- bare InP(110) surface, surface P atom (bonded to 3 In, and to N of the adsorbate; 0.3 Å below the adsorbate-free surface's top heavy atom) beside reacted Sn(NMe2)4 (split into C6H18N3Sn (on In) and C2H6N (on P)), θ = 0.68 nm⁻²: PBEsol ΔSCF on r2SCAN+rVV10 geometries (remark: its lab check passed, but had no case like this; other products may be lower) core-level P 2p3/2 binding energy (from the vacuum level of the adsorbate-free surface, calibrated to one measured line) 134.55 eV, core-level P 2p3/2 binding-energy shift (relative to the substrate's own line) 1.04 eV